Calculated properties

We ran r²SCAN+rVV10 on P21/c Hf0.5Zr0.5O2 with 3.12% of the cations replaced by Ca, charge-balanced by O vacancies at 1.56% site concentration (epitaxially strained to the (001) plane of the polar phase at -1% biaxial strain, in its own lowest-energy orientation, single Zr16Hf15CaO63 SQS) and found that its average effective coordination number of Ca is 5.8, its mean bond length of calcium atoms is 2.260 Å, its average effective coordination number of Hf is 6.6, its mean bond length of hafnium atoms is 2.114 Å, its average effective coordination number of Zr is 6.6 and its mean bond length of zirconium atoms is 2.128 Å.
When a surface Rh atom (bonded to 9 Rh, and to C of the adsorbate; 0.1 Å above the adsorbate-free surface's top heavy atom) beside intact adsorbed hexafluoroacetylacetone (enol) on bare Rh(111) surface (at a coverage of 1.01/nm²) is calculated with r²SCAN+rVV10, the lower end of the Rh–Rh bond-length range is 2.66 Å, the max. Rh-Rh bond distance is 2.77 Å and the d(Rh–C_ads) is 2.12 Å.